{"compound": "HfO₂ (hafnium oxide)", "space_group": "Pca2₁", "system": "nearest-neighbor Zr_Hf–Ta_Hf pair, charge -1, spin 1, about C1 symmetry, nucleus: Ta with 7 O at 2.12 to 2.30 Å, part of the defect and with the most spin", "method": "r2SCAN on HSE06 geometries", "remark": "transition-metal guests' couplings missed their lab check; the electron may be partly the host's own; the orbital term is left out, and may be large; the isotropic part lacks core polarization; in a test radical the isotropic part was over 25% off the all-electron value", "¹⁸¹Ta anisotropic hyperfine parameter b (A∥ = a + 2b) [MHz]": 12.7}